{"formula": "LaNiSi", "sg": "P213", "xc": "r2SCAN", "n(Si 3p) per atom summed over filled states": 3.0, "silicon 3p band centre (filled states only, Fermi level at zero) [eV]": -2.93}
{"formula": "As₄HfNi₃PdTiZr", "sg": "Pm", "xc": "r2SCAN", "n(As 4p) per atom summed over filled states": 3.8, "arsenic 4p band centre (filled states only, Fermi level at zero) [eV]": -4.44}
{"formula": "potassium actinium plutonium sulfide K₄Ac₃PuS₈", "sg": "R-3m", "xc": "r²SCAN+rVV10", "n(K 3p) per atom summed over filled states": 6.0, "mean energy of the filled potassium 3p states measured from the valence band edge [eV]": -13.79, "n(Ac 6d) per atom summed over filled states": 1.8, "n(Ac 5f) per atom summed over filled states": 0.5, "mean energy of the filled actinium 5f states measured from the valence band edge [eV]": -2.99, "n(Pu 6d) per atom summed over filled states": 1.9}
{"formula": "Cr-Pd-Pt compound Cr₃PdPt₁₂", "sg": "P4/mmm", "xc": "r2SCAN", "n(Cr 3d) per atom summed over filled states": 4.9, "chromium 3d band centre (filled states only, Fermi level at zero) [eV]": -2.24, "n(Pd 4d) per atom summed over filled states": 9.3, "palladium 4d band centre (filled states only, Fermi level at zero) [eV]": -2.82, "n(Pt 5d) per atom summed over filled states": 8.9, "platinum 5d band centre (filled states only, Fermi level at zero) [eV]": -3.59}
{"formula": "O₁₂SSi₃Yb₅", "sg": "P6₃/m", "xc": "r2SCAN", "n(O 2p) per atom summed over filled states": 5.0, "oxygen 2p band centre (filled states only, Fermi level at zero) [eV]": -4.33, "n(S 3p) per atom summed over filled states": 4.7, "sulfur 3p band centre (filled states only, Fermi level at zero) [eV]": -2.40}
{"formula": "Zr2TiNi2Pd2As4", "sg": "Pm", "xc": "r2SCAN", "n(Pd 4d) per atom summed over filled states": 9.1, "palladium 4d band centre (filled states only, Fermi level at zero) [eV]": -4.09, "n(As 4s) per atom summed over filled states": 1.6, "arsenic 4s band centre (filled states only, Fermi level at zero) [eV]": -12.10, "n(As 4p) per atom summed over filled states": 3.8, "arsenic 4p band centre (filled states only, Fermi level at zero) [eV]": -4.24}
{"formula": "La-Y-Ir-Cu compound LaY₂Ir₇Cu₂", "sg": "R-3m", "xc": "r2SCAN", "n(Ir 5d) per atom summed over filled states": 8.0, "iridium 5d band centre (filled states only, Fermi level at zero) [eV]": -3.00, "n(Cu 3d) per atom summed over filled states": 9.6, "copper 3d band centre (filled states only, Fermi level at zero) [eV]": -3.09}
{"formula": "Ba-Mg-Ag compound BaMgAg₂", "sg": "Pmmn", "xc": "r2SCAN", "n(Ba 5p) per atom summed over filled states": 6.0, "barium 5p band centre (filled states only, Fermi level at zero) [eV]": -14.29, "n(Ag 4d) per atom summed over filled states": 9.9, "silver 4d band centre (filled states only, Fermi level at zero) [eV]": -5.13}
{"formula": "Hf-Ti-Ga compound HfTiGa₂", "sg": "P4/mmm", "xc": "r2SCAN", "n(Ga 4p) per atom summed over filled states": 2.3, "gallium 4p band centre (filled states only, Fermi level at zero) [eV]": -3.23}
{"formula": "Br₂Cs₂F₄Ti", "sg": "I4/mmm", "xc": "r²SCAN+rVV10", "n(Cs 5p) per atom summed over filled states": 6.0, "mean energy of the filled cesium 5p states measured from the valence band edge [eV]": -6.11, "n(Ti 3d) per atom summed over filled states": 1.9, "mean energy of the filled titanium 3d states measured from the valence band edge [eV]": -3.70, "n(Br 4p) per atom summed over filled states": 5.5, "mean energy of the filled bromine 4p states measured from the valence band edge [eV]": -0.62}
{"formula": "barium silver antimonide BaAg₄Sb₃", "sg": "P4/mmm", "xc": "r²SCAN+rVV10", "n(Sb 5p) per atom summed over filled states": 4.1, "antimony 5p band centre (filled states only, Fermi level at zero) [eV]": -3.10}
{"formula": "rubidium cerium aluminum sulfide RbCeAlS₄", "sg": "P2₁/m", "xc": "r²SCAN+rVV10", "n(Rb 4p) per atom summed over filled states": 6.0, "mean energy of the filled rubidium 4p states measured from the valence band edge [eV]": -10.16, "n(Ce 5d) per atom summed over filled states": 2.0, "n(Ce 4f) per atom summed over filled states": 1.0, "mean energy of the filled cerium 4f states measured from the valence band edge [eV]": -1.19, "n(Al 3p) per atom summed over filled states": 1.6}
{"formula": "CdFeSnO4", "sg": "Imma", "xc": "r²SCAN+U", "n(Sn 5p) per atom summed over filled states": 0.9, "tin 5p band centre (filled states only, Fermi level at zero) [eV]": -5.58, "n(O 2p) per atom summed over filled states": 5.2, "oxygen 2p band centre (filled states only, Fermi level at zero) [eV]": -4.20}
{"formula": "C₁₃H₁₂N₂O₅", "sg": "P-1", "xc": "r²SCAN+rVV10", "n(N 2p) per atom summed over filled states": 2.5, "mean energy of the filled nitrogen 2p states measured from the valence band edge [eV]": -6.88}
{"formula": "KSbP2Se6", "sg": "P21", "xc": "r²SCAN+rVV10", "n(K 3p) per atom summed over filled states": 6.0, "mean energy of the filled potassium 3p states measured from the valence band edge [eV]": -12.91, "n(Sb 5s) per atom summed over filled states": 1.9, "mean energy of the filled antimony 5s states measured from the valence band edge [eV]": -8.06, "n(Sb 5p) per atom summed over filled states": 2.4, "n(P 3p) per atom summed over filled states": 3.0}
{"formula": "Ce-Zn compound CeZn₁₁", "sg": "I4₁/amd", "xc": "r2SCAN", "n(Ce 5d) per atom summed over filled states": 3.3, "cerium 5d band centre (filled states only, Fermi level at zero) [eV]": -2.48, "n(Ce 4f) per atom summed over filled states": 1.2, "cerium 4f band centre (filled states only, Fermi level at zero) [eV]": -0.53, "n(Zn 3d) per atom summed over filled states": 10, "zinc 3d band centre (filled states only, Fermi level at zero) [eV]": -7.97}
{"formula": "C6H5IN2O2", "sg": "P-1", "xc": "r²SCAN+rVV10", "n(N 2p) per atom summed over filled states": 3.0, "mean energy of the filled nitrogen 2p states measured from the valence band edge [eV]": -6.60, "n(I 5p) per atom summed over filled states": 4.9, "mean energy of the filled iodine 5p states measured from the valence band edge [eV]": -2.03}
{"formula": "C15H12AgN3O3S", "sg": "P-1", "xc": "r²SCAN+rVV10", "n(N 2p) per atom summed over filled states": 3.0, "mean energy of the filled nitrogen 2p states measured from the valence band edge [eV]": -5.75, "n(H 1s) per atom summed over filled states": 0.7, "mean energy of the filled hydrogen 1s states measured from the valence band edge [eV]": -6.38, "n(S 3p) per atom summed over filled states": 3.8, "mean energy of the filled sulfur 3p states measured from the valence band edge [eV]": -3.13}
{"formula": "CsAcTiO4", "sg": "P21/m", "xc": "r2SCAN", "n(Ti 3d) per atom summed over filled states": 2.1, "mean energy of the filled titanium 3d states measured from the valence band edge [eV]": -1.80, "n(O 2p) per atom summed over filled states": 4.9, "mean energy of the filled oxygen 2p states measured from the valence band edge [eV]": -1.21}
{"formula": "nickel copper arsenide NiCuAs₂", "sg": "P-3m1", "xc": "r2SCAN", "n(Ni 3d) per atom summed over filled states": 8.8, "nickel 3d band centre (filled states only, Fermi level at zero) [eV]": -2.59, "n(Cu 3d) per atom summed over filled states": 9.7, "copper 3d band centre (filled states only, Fermi level at zero) [eV]": -3.30, "n(As 4s) per atom summed over filled states": 1.8, "arsenic 4s band centre (filled states only, Fermi level at zero) [eV]": -11.35}
{"formula": "Y-Ag-Zn compound Y₂Ag₃Zn", "sg": "Pmm2", "xc": "r2SCAN", "n(Y 4d) per atom summed over filled states": 2.2, "yttrium 4d band centre (filled states only, Fermi level at zero) [eV]": -2.03, "n(Ag 4d) per atom summed over filled states": 9.8, "silver 4d band centre (filled states only, Fermi level at zero) [eV]": -5.17, "n(Zn 3d) per atom summed over filled states": 10, "zinc 3d band centre (filled states only, Fermi level at zero) [eV]": -7.32}
{"formula": "Pd-Pt-Sn compound Pd₂PtSn₂", "sg": "Cmc2₁", "xc": "r2SCAN", "n(Pd 4d) per atom summed over filled states": 9.4, "palladium 4d band centre (filled states only, Fermi level at zero) [eV]": -3.23, "n(Pt 5d) per atom summed over filled states": 9.1, "platinum 5d band centre (filled states only, Fermi level at zero) [eV]": -3.42, "n(Sn 5s) per atom summed over filled states": 1.4, "tin 5s band centre (filled states only, Fermi level at zero) [eV]": -8.02}
{"formula": "C12H11N5O", "sg": "P21", "xc": "r²SCAN+rVV10", "n(N 2p) per atom summed over filled states": 3.5, "mean energy of the filled nitrogen 2p states measured from the valence band edge [eV]": -4.62}
{"formula": "niobium telluride NbTe₃", "sg": "P2₁/m", "xc": "r²SCAN+rVV10", "n(Nb 4d) per atom summed over filled states": 4.3, "niobium 4d band centre (filled states only, Fermi level at zero) [eV]": -3.03, "n(Te 5s) per atom summed over filled states": 1.8, "tellurium 5s band centre (filled states only, Fermi level at zero) [eV]": -11.85, "n(Te 5p) per atom summed over filled states": 4.1, "tellurium 5p band centre (filled states only, Fermi level at zero) [eV]": -3.59}
{"formula": "NaHoNiWO6", "sg": "P21", "xc": "r²SCAN+U", "n(O 2p) per atom summed over filled states": 5.0, "mean energy of the filled oxygen 2p states measured from the valence band edge [eV]": -2.57}
{"formula": "titanium thallium carbide Ti₃TlC", "sg": "Pm-3m", "xc": "r2SCAN", "n(C 2p) per atom summed over filled states": 3.4, "carbon 2p band centre (filled states only, Fermi level at zero) [eV]": -3.79}
{"formula": "C3H4N4O", "sg": "P21/c", "xc": "r²SCAN+rVV10", "n(C 2p) per atom summed over filled states": 2.3, "mean energy of the filled carbon 2p states measured from the valence band edge [eV]": -5.21, "n(H 1s) per atom summed over filled states": 0.6, "mean energy of the filled hydrogen 1s states measured from the valence band edge [eV]": -6.99, "n(O 2p) per atom summed over filled states": 4.7, "mean energy of the filled oxygen 2p states measured from the valence band edge [eV]": -2.37}
{"formula": "manganese gallium chromium oxide Mn₂GaCr₃O₈", "sg": "R-3m", "xc": "r²SCAN+U", "n(Cr 3d) per atom summed over filled states": 4.1, "mean energy of the filled chromium 3d states measured from the valence band edge [eV]": -2.23, "n(O 2p) per atom summed over filled states": 5.1, "mean energy of the filled oxygen 2p states measured from the valence band edge [eV]": -3.78}
{"formula": "CuNiTe4", "sg": "C2/m", "xc": "r2SCAN", "n(Cu 3d) per atom summed over filled states": 9.7, "copper 3d band centre (filled states only, Fermi level at zero) [eV]": -3.35, "n(Ni 3d) per atom summed over filled states": 8.8, "nickel 3d band centre (filled states only, Fermi level at zero) [eV]": -2.45, "n(Te 5s) per atom summed over filled states": 1.9, "tellurium 5s band centre (filled states only, Fermi level at zero) [eV]": -11.67}
{"formula": "Sr₂P₂O₇ (distrontium diphosphate)", "sg": "Pnma", "xc": "r2SCAN", "n(P 3p) per atom summed over filled states": 1.1, "mean energy of the filled phosphorus 3p states measured from the valence band edge [eV]": -4.99, "n(O 2p) per atom summed over filled states": 5.1, "mean energy of the filled oxygen 2p states measured from the valence band edge [eV]": -2.58}
{"formula": "Ba-Cu-Zn compound BaCu₂Zn₉", "sg": "I4₁/amd", "xc": "r2SCAN", "n(Ba 5p) per atom summed over filled states": 6.0, "barium 5p band centre (filled states only, Fermi level at zero) [eV]": -13.20, "n(Cu 3d) per atom summed over filled states": 9.8, "copper 3d band centre (filled states only, Fermi level at zero) [eV]": -3.24, "n(Zn 3d) per atom summed over filled states": 10, "zinc 3d band centre (filled states only, Fermi level at zero) [eV]": -7.44}
{"formula": "Zr2Ni3As3", "sg": "Pnma", "xc": "r2SCAN", "n(Zr 4d) per atom summed over filled states": 3.2, "zirconium 4d band centre (filled states only, Fermi level at zero) [eV]": -3.01, "n(Ni 3d) per atom summed over filled states": 8.9, "nickel 3d band centre (filled states only, Fermi level at zero) [eV]": -2.24, "n(As 4s) per atom summed over filled states": 1.5, "arsenic 4s band centre (filled states only, Fermi level at zero) [eV]": -12.37}